Simulation summary

1. melt-quenched amorphous InGaZnO4 (quench rate 270 K/ps), O atom (bonded to 3 In and 1 Ga at 1.86 to 2.23 Å), defect-free, quenched sample 1: r2SCAN with semicore states (remark: such values missed their lab check; a learned potential made the glass) nuclear quadrupole coupling constant C_Q of ¹⁷O 1.79 MHz